formula	symmetry	case	functional	remark	result
In₂N₈Si₃Zn₃	Pm	uniaxially strained by -0.5% along [100]	PBEsol	-	hole mass (harmonic mean over directions) 0.778 m_e; energy relative to the unstrained cell 0.207 meV/atom; uniaxial stress, positive in tension -1.025 GPa
Zn2SSe	P3m1	+3% biaxial strain in the (0001) plane	r2SCAN	-	volume 22 Å³ per atom
BrCs₂F₆S	Fm3̄m	-	PET-MAD-S 1.6 (machine-learned potential)	-	bulk modulus 17 GPa
Ge₂Hg₃MgSe₈	C2	-	PBE	doubtful	hole mass (harmonic mean over directions) 0.239 m_e
Sn2PbSi	P-4m2	-	PW91	-	shear modulus (Hill average) 19.09 GPa; Young's modulus (Hill average) 49.20 GPa; elastic constant C11 65.48 GPa; elastic constant C12 21.80 GPa; elastic constant C13 29.37 GPa; elastic constant C33 57.53 GPa
Mo₂Nb	P3̄m1	lattice fixed to that of WMo₂	PBE	-	density of states within about 0.2 eV of the Fermi level 0.511 states/eV per atom; mean Fermi velocity 8.363 10⁵ m/s
GeSi	R3m	-	GW (G0W0@PBE)	-	theoretical smallest direct gap 0.893 eV
O₄TiW	I4̄m2	(001) in-plane biaxial strain of -1%	PBE	-	volume 11 Å³ per atom
N₂P₂Sn₃	P2₁/m	-	PET-OMat-S (machine-learned potential)	-	formation energy 0.3 eV per atom
GeSi₃	P3m1	at 4 gigapascals	HSE06	-	theoretical smallest direct gap 1.539 eV
chromium(III) bromide	-	2D sheet	LDA	-	largest spin moment on one atom 2.764 μB
La2PtAuAl6	Cm	at 2 GPa	PBEsol	-	lattice constant a 11.55 Å; lattice constant b 4.308 Å; lattice constant c 8.627 Å; density 6.934 g/cm³; mean distance to the nearest neighbour 2.613 Å; shortest distance from Au to its first shell of neighbours 2.477 Å